When ordered CuGe0.5Si0.5As2 (No. 82) is calculated with DFT-r2SCAN, the R at λ = 450 nm is 31 %, the R at λ = 550 nm is 25 %, the R at λ = 633 nm is 24 % and the R at λ = 650 nm is 24 %.

We ran DFT-r2SCAN on Sc2Ni2Zn (No. 127) and found that its Sc 3d projected DOS at the Fermi level (states/eV per Sc atom) is 1.04, its Ni 3d projected DOS at the Fermi level (states/eV per Ni atom) is 0.41 and its Zn 3d projected DOS at the Fermi level (states/eV per Zn atom) is 0.008.

When PoF4 (No. 141) is calculated with DFT-r2SCAN, the ⟨q_Bader⟩(Po) is 2.84 e and the ⟨q_Bader⟩(F) is -0.71 e.

When Nb2RhSi2 (No. 12) is calculated with DFT-r2SCAN, the C44 is 141 GPa, the C55 is 105 GPa, the C66 is 117 GPa, the C15 is 20.8 GPa, the C25 is -3.1 GPa and the C35 is 3.5 GPa.